Simulation summary

transition state of the gas-phase protolysis Al(CH3CH(CH3)O)(CH3)Cl + HCl → Al(CH3CH(CH3)O)Cl2 + CH4, singlet pathway; ωB97X-D3(BJ); Al-C distance (breaking bond): 2.01 angstrom; Mayer bond order of the breaking Al–C bond: 0.87; H-Cl distance (breaking bond): 1.44 angstrom; Mayer bond order of the breaking H–Cl bond: 0.60; Al-Cl distance (forming bond): 2.40 angstrom; Mayer bond order between the bond-forming Al and Cl atoms: 0.54